DFT results

Calculations on BaSrAs (space group R3m, rhombohedral) with vdW-DF-cx yield a total magnetic moment per atom of 0.3 Bohr magnetons per atom.

Calculations on Ag16BiB15O32 (space group P1) with r²SCANh yield a total magnetic moment per atom of 0.0 Bohr magnetons per atom.

With r²SCAN, we obtain for PdAu6Cd (space group I4/mmm, tetragonal) a total magnetic moment per atom of 0.0 Bohr magnetons per atom.

With r²SCAN+D3, we obtain for BiSc4IrSb4I30 (space group P1) a total magnetic moment per atom of 0.0 Bohr magnetons per atom.

Calculations on Hf3Au2N2 (space group P3m1, trigonal) with r²SCAN yield a total magnetic moment per atom of 0.0 Bohr magnetons per atom.

With r²SCAN+rVV10, we obtain for Li2NiTeO6 (space group Pnn2, orthorhombic) a total magnetic moment per atom of 0.0 Bohr magnetons per atom.

With r²SCAN, we obtain for Sr7Ru12O36(O2)2 (space group P1, triclinic) a total magnetic moment per atom of 0.0 Bohr magnetons per atom.

With LAK, we obtain for KNbN2 (space group P41212) a total magnetic moment per atom of 0.0 Bohr magnetons per atom.

With r²SCAN+rVV10, we obtain for Ca2C3 (space group C2/m, monoclinic) a total magnetic moment per atom of 0.0 Bohr magnetons per atom.

Calculations on Hf2CuAl9 (space group P4/mmm, tetragonal) with r²SCAN yield a total magnetic moment per atom of 0.0 Bohr magnetons per atom.

Calculations on Cd(OH)Cl (cadmium chloride hydroxide) (space group P-3m1, trigonal) with HSE06+D3 yield a total magnetic moment per atom of 0.0 Bohr magnetons per atom.

With r²SCAN, we obtain for CsSc22C17 (space group P-1) a total magnetic moment per atom of 0.0 Bohr magnetons per atom.

With r²SCAN, we obtain for Zr8GeSi7 (space group P21/m) a total magnetic moment per atom of 0.0 Bohr magnetons per atom.

Calculations on GaAs (gallium(III) arsenide) (space group P42/mnm, tetragonal) with HSE06 yield a total magnetic moment per atom of 0.0 Bohr magnetons per atom.

Calculations on RbSr3Cu11AuO16 (space group Imm2, orthorhombic) with HSE06 (remark: the magnetic order is undecided) yield a total magnetic moment per atom of 0.0 Bohr magnetons per atom.

With r²SCAN, we obtain for Ni14Cu10Ag3 (space group P-3m1, trigonal) (remark: the magnetic order is undecided) a total magnetic moment per atom of 0.2 Bohr magnetons per atom.

Calculations on TiWC2 (space group I41/amd, tetragonal) with r²SCAN yield a total magnetic moment per atom of 0.0 Bohr magnetons per atom.

Calculations on PdO2 (palladium dioxide) (space group P-3m1, trigonal) with r²SCAN+rVV10 yield a total magnetic moment per atom of 0.0 Bohr magnetons per atom.

Calculations on Cu5Sc3In2O10 (space group P-1, triclinic) with r²SCAN yield a total magnetic moment per atom of 0.0 Bohr magnetons per atom.

With r²SCAN, we obtain for Mg2Ir (space group I4/mmm, tetragonal) a total magnetic moment per atom of 0.0 Bohr magnetons per atom.

Calculations on ZnH(OH) (space group P3m1) with r²SCANh yield a total magnetic moment per atom of 0.0 Bohr magnetons per atom.

With r²SCAN, we obtain for TlCaReO5 (space group Cmcm) a total magnetic moment per atom of 0.0 Bohr magnetons per atom.

With r²SCAN, we obtain for CsCl-type HfNi a total magnetic moment per atom of 0.0 Bohr magnetons per atom.

Calculations on Ca20Si8O33(CO3)3 (space group P1, triclinic) with BEEF-vdW yield a total magnetic moment per atom of 0.0 Bohr magnetons per atom.

With PBEsol, we obtain for Ba31YO31N (space group C2/m, monoclinic) a total magnetic moment per atom of 0.0 Bohr magnetons per atom.

With r²SCAN+rVV10, we obtain for Y8Bi7Te9 (space group Cmm2, orthorhombic) a total magnetic moment per atom of 0.0 Bohr magnetons per atom.

With r²SCAN+U, we obtain for NaLi3MoO5 (space group P-1, triclinic) a total magnetic moment per atom of 0.0 Bohr magnetons per atom.

Calculations on Zr8C2N (space group C2/m, monoclinic) with r²SCAN yield a total magnetic moment per atom of 0.0 Bohr magnetons per atom.

With r²SCAN+rVV10, we obtain for BaCuSi (space group P213, cubic) a total magnetic moment per atom of 0.0 Bohr magnetons per atom.

Calculations on TlCu12Al11Te12S12 (space group P1, triclinic) with B3LYP yield a total magnetic moment per atom of 0.0 Bohr magnetons per atom.

With r²SCAN, we obtain for Hf4Si3As5 (space group Pmm2) a total magnetic moment per atom of 0.0 Bohr magnetons per atom.

With r²SCANh, we obtain for LiNb8O16 (space group P-1, triclinic) a total magnetic moment per atom of 0.0 Bohr magnetons per atom.